First-principles data

1. clean copper (111) versus OH-terminated amorphous Al2O3 (7.2 OH/nm²), initial uptake of bis(cyclopentadienyl)cobalt with no inhibitor, precursor partial pressure 10 Pa: transition-state theory on optB88-vdW//r2SCAN+rVV10 (no better than guessing on published processes) (remark: r2SCAN+rVV10 missed its lab check on sticking probabilities; first steps on ideal surfaces, not a film's selectivity; one patch of a glass that a learned potential made; the slab has a lower form; this approach missed its lab check on selectivity; uptake on Cu(111) may be too high) log10 of the relative uptake rate on Cu(111) versus Al2O3 at 150 °C 8.4, log10 of the relative uptake rate on Cu(111) versus Al2O3 at 250 °C 5.8, log10 of the relative uptake rate on Cu(111) versus Al2O3 at 350 °C 4.1
2. elementary step cyclo[CH(SiH3)CHCHCHCH]* → cyclo[CH(SiH2)CHCHCHCH]* + H* over Si-terminated MoSi2(112) (tetragonal phase): harmonic transition-state theory on r2SCAN+rVV10//rev-vdW-DF2 (remark: the same calculation in rev-vdW-DF2 missed its lab check on barriers; the surface itself rearranges) log10 of the reverse rate coefficient in s⁻¹ per surface site at 300 °C, for unit coverages of the reacting species -4.9
3. amorphous SiO2 after drying, with 1.4 free OH/nm² and exposed, strained Si centers, C atom (in C3H7O; bonded to H, O and 2 C) of reacted iPrOH (split into C3H7O (on Si) and H (on O)), adsorbate coverage of 0.69 per nm²: HSE06 ΔSCF on r2SCAN+rVV10 geometries (remark: its lab check passed, but had no case like this; one small patch, and a learned potential made the glass; the surface is metastable, as it has a lower form; other products may be lower) C 1s core-level binding energy (CLBE, from the surface's pre-adsorption vacuum level, aligned to one measured peak) 292.63 eV
4. bare (100) surface of TiN, ordered monolayer of the amine C18H39N (R-NH2 → RNH2*, R = octadecyl), 3.2 molecules/nm², 2 per cell: optB88-vdW on rev-vdW-DF2 geometries (remark: not checked against measurements; noisy by about 0.05 eV) work function of the surface without the monolayer 3.20 eV
5. hexagonal Ru (space group P6_3/mmc, #194), Mn substituting for Ru at the I2 intrinsic stacking fault on (0001): r²SCAN local magnetic moment on Mn in the site adjacent to the fault plane 3.37 μ_B, magnetic moment of Mn far from the fault 3.09 μ_B
6. NiAl (space group Pm-3m), interstitial N, most stable site, N taken from N2 gas: r2SCAN+rVV10 on rescaled r2SCAN geometries (remark: not checked against measurements) solution energy E_sol excluding zero-point energy 1.39 eV, solution energy E_sol with r²SCAN ZPE 1.42 eV
7. NH2/NH3-terminated AlN(0001), with NH2 on 3/4 and NH3 on 1/4 of the topmost Al atoms, acetylacetone (enol) adsorbed, slab cell with a surface area of 1.00 nm²: transition-state theory on ωB97M-V//r2SCAN+rVV10 (remark: not checked against measurements; the polar slab has an unscreened field) activation energy for molecular desorption from the Arrhenius equation at 250 °C 0.58 eV, decadic logarithm of the molecular desorption rate constant in s⁻¹ at 150 °C 9.9, decadic logarithm of the molecular desorption rate constant in s⁻¹ at 250 °C 11.3, decadic logarithm of the molecular desorption rate constant in s⁻¹ at 350 °C 12.1, decadic logarithm of the molecular desorption rate constant in s⁻¹ at 450 °C 12.8
8. the reaction Rh(hfac)(CO)2* → Rh(CF3C(O)CC(CF3)O)(CO)2* + H* on Rh(111), hfac: hexafluoroacetylacetonate: RPBE//rev-vdW-DF2 reaction barrier measured from the adsorbed reactant 1.28 eV, apparent activation energy relative to the gas-phase reactant 0.88 eV
9. amorphous In-Ga-O with In:Ga = 2:1, O atom (of a hydroxyl; neighbours Ga at 1.91 Å (which has 5 O), In at 2.32 Å (6 O); H at 0.973 Å; 0.97 Å from the defect) at interstitial H (charge +1; as a hydroxyl; nearest metals Ga at 2.4 Å, In at 2.7 Å, Ga at 2.8 Å, Ga at 3.0 Å and In at 3.2 Å): LAK ΔSCF on r2SCAN geometries (remark: a learned potential made the glass; without the cell's charged background, about 0.2 eV higher per unit of positive charge) oxygen 1s core-level binding energy minus its mean value in the film without defects 1.35 eV
10. amorphous Al2O3 with 7.2 OH per nm², reaction O-[C3H9Si]* + Mo(MeCp)(CO)2(NO) → O-Mo(CO)2(NO)* + [C3H9Si]MeCp (Mo(MeCp)(CO)2(NO) = dicarbonyl(methylcyclopentadienyl)(nitrosyl)molybdenum) at a full inhibitor layer of (dimethylamino)trimethylsilane (bound by SiMe3(NMe2) + H* → SiC3H9* + C2H7N; 2.7 per nm²), less one molecule per cell,, 1.11 nm² cell, gas at 10 Pa: transition-state theory on r2SCAN+rVV10 (remark: not checked against measurements; one patch of a glass that a learned potential made; the slab has a lower form; with estimated vibrations) lg(r_net / s⁻¹) per site, competing pathways excluded, T = 150 °C -32.0, lg(r_net / s⁻¹) per site, competing pathways excluded, T = 250 °C -26.4, lg(r_net / s⁻¹) per site, competing pathways excluded, T = 350 °C -22.5
11. gas-phase ion-pair dissociation e⁻ + IrCl(NH2) → Ir(NH2)⁺ + Cl⁻ + e⁻: ωB97M-V//ωB97X-D3(BJ) (remark: not checked against measurements; a ground state's spin is unsure) thermochemical threshold E_th(0 K) 8.32 eV
12. gas-phase reaction AgCl(NH3) → AgCl + NH3: ωB97M(2)//PBE0-D3(BJ) (remark: not checked against measurements) bond dissociation enthalpy, ΔH_298 129.1 kJ/mol
13. hexagonal CdS, point defect Zn_{i}: DD-RSH-CAM (remark: a lower state may be missing; a charge may not be stable; this method missed its lab check on levels) photoluminescence linewidth at room temperature for recombination of a valence-band hole with the defect in charge state +1 0.46 eV
14. displacement of 4 H2O from [Sr(H2O)9]²⁺(aq) by C2H6O7P2²⁻(aq) to form [Sr(C2H6O7P2)(H2O)5](aq), ligand, in any protonation state: 1-hydroxyethane-1,1-diphosphonate: r2SCAN-D4/SMD//B3LYP-D4 with 12 explicit outer waters (remark: the same calculation in ωB97M-V/SMD missed its lab check; the method's mean absolute error on like measurements is 1.9 log units) log10 K_assoc at T = 25 °C 2.2
15. bare cobalt(0001), reaction SiMe2(NMe2)2 → SiMe2(NMe2)* + NMe2* (SiMe2(NMe2)2 = bis(dimethylamino)dimethylsilane), slab cell with a surface area of 0.84 nm²: r2SCAN+rVV10 (remark: crowded by its periodic images) d_TS(Si–N) of the bond cleaved in the reaction 2.09 angstrom, TS imaginary frequency (lower bound) 129 cm-1
16. otherwise H-covered Si(001)-2×1, reaction NH3(g) → NH2* + H* (dissociative adsorption; NH2 goes to the Si atom and H to the Ge atom) at the two atoms of one dimer (bare Si and bare Ge), 2.36 nm² cell: rev-vdW-DF2//r2SCAN+rVV10 (remark: r2SCAN+rVV10 missed its lab check on barriers) transition-state energy relative to the adsorbed state 0.98 eV, saddle-point energy relative to the separated reactants -0.34 eV, reverse activation energy 1.44 eV
17. non-crystalline InGaZnO4, In atom (neighbours O at 2.08, 2.14, 2.21 and 2.30 Å; H at 1.73 Å; nearest metal Zn at 3.23 Å; 1.73 Å from the defect) at interstitial H (charge -1; as H on metal; nearest metals In at 1.7 Å, Ga at 1.9 Å, Ga at 2.9 Å, In at 3.4 Å and In at 3.5 Å): r²SCAN (remark: not checked against measurements; a learned potential made the glass; usually not the lowest form at this charge; without the cell's charged background, about 0.2 eV higher per unit of positive charge; with the core hole its sign may differ) initial-state In 1s binding energy relative to the average for indium in the defect-free film 0.37 eV, In 1s binding energy shift in the initial-state approximation, relative to the same atom without the defect -0.05 eV
18. gaseous ScI2(OH), name: hydroxodiiodoscandium: B2GP-PLYP-D3(BJ)//ωB97X-D3(BJ) (remark: not checked against measurements) vertical IE 9.30 eV, IE_ad (rearranged cation structure) 8.88 eV, EA_ad 1.46 eV
19. θ-CuAl2(001), Al-terminated: cyclo[CCH2CH2CHCHCH2CH2CH]* → cyclo[CCH2CH2CHCHCHCH2CH]* + H*: optB88-vdW//rev-vdW-DF2 (remark: the same calculation in rev-vdW-DF2 missed its lab check) reaction barrier measured from the adsorbed reactant 1.18 eV
20. reactant complex (RC) for the ligand-exchange reaction MoCl5 + SiH(CH3)3 → MoHCl4 + SiCl(CH3)3 in the gas phase, spin multiplicity 2: ωB97X-D3(BJ) molar entropy at 298 K and 1 bar referenced to the isolated reactants -161.4 J/(mol K), molybdenum–silicon interatomic distance for the additional bond joining the reactants 3.39 angstrom, Mayer bond order for the additional inter-reactant Mo-Si bond 0.15, Σq_Hirshfeld (atoms of reactant 1) -0.14 e, fragment spin population of reactant 1 1.00
21. an isolated pair of neutral Te and La atoms, lowest electronic state found, positive if the La end is positive: scalar-relativistic r2SCAN dipole moment μ at an interatomic distance of 0.35 Å -0.63 D, dipole moment μ at an interatomic distance of 0.4 Å 1.18 D, dipole moment μ at an interatomic distance of 0.45 Å 1.61 D, dipole moment μ at an interatomic distance of 0.5 Å 0.25 D, dipole moment μ at an interatomic distance of 0.6 Å 1.35 D, dipole moment μ at an interatomic distance of 0.7 Å -0.24 D
22. amorphous 1:4:1 indium-gallium-zinc oxide, Ga atom (neighbours O at 1.85, 1.87, 1.89, 2.00 and 2.17 Å; nearest metal Ga at 2.92 Å; 4.64 Å from the defect) at an O vacancy (charge +1; the missing O was bonded to 1 In, 2 Ga and 1 Zn; nearest metals Ga at 1.8 Å, In at 2.3 Å, Zn at 2.7 Å, Ga at 2.8 Å and Zn at 3.2 Å): HSE06 on r2SCAN geometries (remark: a learned potential made the glass; this form is never the stable one in HSE06) atomic s spin population ρ_s in the PAW sphere 0.007 electrons, p spin population ρ_p inside the atom's PAW sphere 0.005 electrons, d-orbital spin population in the atom's PAW sphere 0.001 electrons
23. LaPd2Ge2 (space group I4/mmm), r2SCAN structure: PBEsol + Boltzmann transport with a constant mean free path (remark: the same calculation in r2SCAN missed its lab check) apparent carrier concentration from the magnitude of the mean Hall coefficient at 295 K 9.89 ×10²² cm⁻³, Hall mobility μ_H at 295 K per nanometer of mean free path 0.516 cm² V⁻¹ s⁻¹
24. orthorhombic antipolar ZrO2 (space group No. 61, Pbca) containing aluminum on 12.5% and tantalum on 12.5% of its cation sites, no applied stress, one SQS realization with cell contents Zr24Al4Ta4O64: GGA-PBEsol (remark: not checked against measurements) energy difference from the polar Pca2_1 phase, E − E(Pca2_1) 21.5 meV per formula unit
25. Si-I, point defect In_{Si}, charge 0, spin 1/2, about Cs symmetry, nucleus: Si with 4 Si at 2.33 to 2.36 Å, 2.33 Å from the atom with the most spin: DD-PBE0 on HSE06 geometries (remark: the cell is far too small for this state; the isotropic part lacks core polarization) ²⁹Si Fermi contact term 3.02 MHz, silicon-29 dipolar hyperfine coupling constant (A∥ − A_iso)/2 -2.10 MHz
26. gas-phase reaction WO2Cl2 + NH3 → WO2Cl(NH2) + HCl: ωB97M-V//PBE0-D3(BJ) (remark: not checked against measurements; the barrier from the reactants' complex may be much higher) enthalpy of activation at 298 K (one step, relative to separated reactants) 61.3 kJ/mol, one-step Gibbs activation energy at 298 K and 1 bar with respect to the free reactants 103 kJ/mol, one-step Gibbs activation energy at 500 K and 1 bar with respect to the free reactants 133 kJ/mol, one-step Gibbs activation energy at 700 K and 1 bar with respect to the free reactants 162 kJ/mol
27. cubic C (space group Fd-3m, #227), knocked-on carbon atom, bonded to 4 C, 184-atom cell at 0 K: r2SCAN molecular dynamics (remark: not checked against measurements) mean threshold displacement energy (for any lasting damage, over 6 random directions) 39.5 eV, lowest threshold displacement energy (for any lasting damage, of 10 directions tried) 26.0 eV, mean threshold displacement energy (for a Frenkel pair, not necessarily of the struck atom, over 6 random directions) 45.6 eV, lowest threshold displacement energy (for a Frenkel pair, not necessarily of the struck atom, of 10 directions tried) 31.1 eV
28. Pt_3 cluster on the clean GaN(10-10) surface, not reacted with the substrate: rev-vdW-DF2 (remark: the same calculation in r2SCAN+rVV10 missed its lab check) energy of the heaped or upright form less the flat-lying form 0.71 eV
29. Mo (space group Im-3m), S on Mo's site at the top of the slip by 1/2[1-11] on (110): r²SCAN Bader charge of S at the site nearest the fault plane -1.09 e, d_min(S–X) at the site nearest the fault plane, X = any neighboring atom 2.551 angstrom, Q_Bader(S), far from the fault -1.06 e, distance between S and its closest neighboring atom, far from the fault 2.579 angstrom, relaxation volume at a bulk-like site far from the fault plane -3.2 Å^3
30. gas-phase reaction Sn(NH2)2(NMe2)2 → Sn(NH2)(NMe2)2 + NH2: a collision-limit estimate on PBE0-D3(BJ) (remark: not checked against measurements) log10 of the upper limit to the high-pressure-limit rate constant (s⁻¹) at 200 °C -11.8, log10 of the upper limit to the high-pressure-limit rate constant (s⁻¹) at 300 °C -6.5, log10 of the upper limit to the high-pressure-limit rate constant (s⁻¹) at 400 °C -2.8
31. wurtzite AlN containing 16.7 at.% scandium relative to total cations, (0001) film, +3% epitaxial strain, one Al40Sc8N48 SQS supercell, single-domain state: r²SCAN (remark: not checked against measurements) elastic stiffness C11 312 GPa, elastic stiffness C12 112 GPa, elastic stiffness C13 117 GPa, elastic stiffness C33 208 GPa, elastic stiffness C44 126 GPa
32. single Mo adatom on free-standing monolayer h-BN with an H-terminated six-atom ring vacancy (6 rim atoms, one H each): RPBE on r2SCAN+rVV10 geometries (remark: the same calculation in r2SCAN+rVV10 missed its lab check; the top is a crossing of two electronic states) E_TS (through-sheet penetration, free atom = 0) 0.68 eV, E_TS for penetration vs. adatom on the pristine sheet 0.56 eV